Calculations on CsPbBr2Cl [Cmcm] with r2SCAN+rVV10 yield an average Bader charge of Cs of 0.85 e, an average Bader charge of Pb of 1.25 e, an average Bader charge of Br of -0.68 e and an average Bader charge of Cl of -0.73 e.
With r2SCAN meta-GGA, we obtain for Ti6CrRh5 [Cmmm] a C_abs/V of a small sphere in water (400–700 nm) of 12 μm²/μm³ and a C_abs/V of a small sphere in water (700–1350 nm) of 4.3 μm²/μm³.